Task: estimate the DFT-LDA result for alpha-gallium(III) nitride (strained +4.5% in shear between [11-20] and [1-100]).
Answer: energy relative to the unstrained cell 7.984 meV/atom and shear stress 5.129 GPa

Task: estimate the GGA-PBEsol result for intermetallic Ta3Mo [Immm].
Answer: density 15.60 g/cm³, mean distance to the nearest neighbour 2.749 Å, lattice constant a 3.220 Å, lattice constant b 4.597 Å, lattice constant c 9.187 Å and mean distance from the Ta site to its 8 nearest neighbours 2.820 Å

Q: What does GGA-PBEsol give for the sodium iridium sulfide NaIrS2 [P3m1]?
A: The volume is 19.3 Å³ per atom.

Task: estimate the AM05 result for the niobium chromium carbide NbCrC2 [P4/mmm].
Answer: density of states within about 0.4 eV of the Fermi level 0.633 states/eV per atom, spin polarisation near the Fermi level 40.37 % and largest spin moment on one atom 1.685 μB

Task: estimate the WC result for Be3ZnSe3Te [Pm].
Answer: hole mass (harmonic mean over directions) 0.335 m_e

Q: What does WC give for Heusler TiNi2Ga [Fm-3m]?
A: The density of states within about 0.2 eV of the Fermi level is 0.833 states/eV per atom and the mean Fermi velocity is 2.785 10⁵ m/s.

Task: estimate the r²SCAN result for LiNbO3-type zinc metatitanate [R3c].
Answer: volume 10.3 Å³ per atom

Q: What does GLLB-SC give for Sr2PBr [I41/amd]?
A: The hole mass (harmonic mean over directions) is 1.005 m_e.

Task: estimate the r²SCAN result for the lanthanum lutetium cobalt silicide LaLuCo2Si2 [Imma] (uniaxial strain ∥ [100]: +2.4%) (remark: doubtful: two programs disagree under PBEsol).
Answer: lattice constant c 14.70 Å and mean transverse strain -0.783 %

Task: estimate the HSE result for Cd3MgSTe3 [P3m1].
Answer: computed band gap 1.39 eV

Task: estimate the r²SCAN result for Ba2CuO2F [R-3m] (remark: doubtful).
Answer: hole mass (harmonic mean over directions) 5.846 m_e

Task: estimate the PET-OMat-S (machine-learned potential) result for Al2Sn2Se3S [Fmm2] (uniaxial strain ∥ [010]: -4.5%).
Answer: volume 25.9 Å³ per atom

Task: estimate the r2SCANh result for InAlPAs [Pmm2] (under biaxial strain of -1.2% in the (010) plane).
Answer: computed smallest direct gap 2.040 eV

Task: estimate the rVV10 result for Pb2SeS [C2/m] (remark: doubtful: it includes the strain energy of another functional's geometry).
Answer: formation energy -0.63 eV per atom

Q: What does GW (G₀W₀@HSE06) give for intermetallic ZrAuIn [F-43m] (at the lattice parameters of TiAuIn)?
A: The computed smallest direct gap is 1.030 eV.

Task: estimate the SCAN+rVV10 result for Ti2SiAsTe2 [P-4m2].
Answer: volume 20.9 Å³ per atom